| crystal | symmetry | case | functional | minimum over k of Ec(k) − Ev(k) in r2SCAN-based G0W0 [eV] | Eg,dir − Eg (G0W0 on r2SCAN) [eV] |
|---|---|---|---|---|---|
| Rb2TiBr6 | Fm-3m | start: r²SCAN | G₀W₀@r2SCAN | 3.49 | 0.03 |